crystal & functional & preferred charge state when the Fermi level lies at the middle of the band gap [e] \\
\hline
adsorbed Ti atom on free-standing monolayer 2H-WSe$_{2}$ under 2% biaxial compressive strain & rev-vdW-DF2 & 0.00 \\